Simulation summary

Q: What does r2SCAN+rVV10 give for perovskite KTaO3:Na (6 Na_K per 8 f.u.) (one SQS realization, zero-stress geometry, s.g. P42mc) (remark: not checked against measurements)?
A: The calculated band-gap energy is 2.93 eV.